Calculated properties

gaseous Ir(iPr-amd)(C2H4)⁺ (doublet, cation of: (N,N'-diisopropylacetamidinato)(ethylene)iridium) was studied in ωB97X-D3(BJ), where its shortest distance from the central iridium atom to a ligand nitrogen atom equals 1.888 Å, its maximum centre-to-ligand Ir–N distance equals 2.064 Å, its shortest distance from the central iridium atom to a ligand carbon atom equals 2.119 Å, its maximum centre-to-ligand Ir–C distance equals 2.132 Å, its smallest C2H4-Ir-N angle equals 114 degrees and its largest C2H4-Ir-N angle equals 178 degrees.